DFT results

hexagonal Sr3BSbO3 (space group P6_3/mmc), tin-for-antimony substitution, 1 of 6 replaced; WC (remark: doubtful: it includes the strain energy of another functional's geometry); substitution energy 2.06 eV
Rb4HCl2Br (space group P2/m), neutral Cl vacancy (site 2 of 2), 32-atom cell; PBEsol; net spin moment of the cell 1 μB; largest spin moment on one atom 0.017 μB
rhombohedral Cr2Ti2HfN5 (space group R3m); PBEsol; density of states within about 0.4 eV of the Fermi level 0.472 states/eV per atom; spin polarisation near the Fermi level 24.27 %; largest spin moment on one atom 2.178 μB
orthorhombic Au2TlRbI4 (space group I222), (010) surface plane, 4.3 Å slab; r2SCAN; electron affinity 2.67 eV
trigonal Ni3Co4Ir (space group P3m1), (11-20) surface plane, 5.1 Å slab; BLYP; magnetic moment 1.12 μB/atom
tetragonal Ga2V6C (space group I4/mmm); PBEsol (remark: doubtful: the cell is unstable against strain in DFT); elastic constant C11 188.7 GPa; elastic constant C12 245.9 GPa; elastic constant C13 166.8 GPa; elastic constant C33 275.3 GPa; elastic constant C44 121.9 GPa
orthorhombic NiRu4 (space group Immm), (001) surface plane, 19.6 Å slab; HISS; calculated band gap 0.00 eV
Sr3MnN3 (space group P63/m); HSE06; calculated band gap 0.00 eV